Calculations on a single Mo adatom at an A step (with a square microfacet) of Au(111) with r²SCAN+rVV10 (remark: the adatom is metastable, as it's lower once it enters or rearranges the surface) yield a distance to the nearest Au atom (at the step's foot) of 2.73 Å, a Bader charge (at the step's foot) of 0.85 e and a magnitude of its Hirshfeld spin moment (at the step's foot) of 3.65 μB.